Calculated properties

r2SCAN on HSE06 geometries gives Zn on La's site in hexagonal La2O3 (P-3m1) (charge +2, spin 3/2, about C3v symmetry, nucleus: La with 7 O at 2.34 to 2.76 Å, 2.75 Å from the atom with the most spin, mean of 3 alike) (remark: a lower, rearranged state exists; the ground state is unsure; the isotropic part lacks core polarization) an isotropic ¹³⁹La hyperfine coupling a of -8.28 MHz and an axial ¹³⁹La hyperfine coupling b (A∥ = a + 2b) of 0.72 MHz.